Calculated properties

1. (1 0 0) monoclinic Co1 Cu1 surface [No. 12], slab thickness = 8.1 Å: AM05 (remark: doubtful: it includes the strain energy of another functional's geometry) surface energy σ 2.42 J/m2
2. rhombohedral ordered GaSe0.5S0.5 [No. 160], ultrathin sheet, 4 monolayers: PBE+D3(BJ) cleavage energy Ecl 0.31 J/m2
3. orthorhombic Cr1 Hf1 N3 Ti1 [No. 44], neutral hafnium vacancy, 30-atom cell, μi = μi(pure element): PBE (remark: doubtful) energy of formation 2.62 eV
4. N1 Ta1, film with its surfaces parallel to the (11-20) planes, with a thickness of about 7 Å: r2SCAN N(E) within ~0.2 eV of EF 0.486 states/eV per atom
5. (11-20) trigonal N2 Si1 Zn1 surface [No. 156], slab thickness = 6.2 Å: PET-MAD-S 1.6 (machine-learned potential) surface energy σ 1.23 J/m2
6. (0 1 0) orthorhombic Al3 As2 Sb1 surface [No. 44], slab thickness = 12.4 Å: PBEsol valence band maximum below the vacuum level 4.87 eV
7. ThNi [Pnma], (100) surface, 6.9 Å film: r2SCAN N(E) within ~0.2 eV of EF 0.901 states/eV per atom
8. tetragonal Ge1 Mg8 Si2 Sn1 [No. 139]: WC (remark: doubtful: it includes the strain energy of another functional's geometry) enthalpy of mixing ΔH_mix from the P4/mmm end members Mg4SiGe and Mg4SnSi 2.113 meV/atom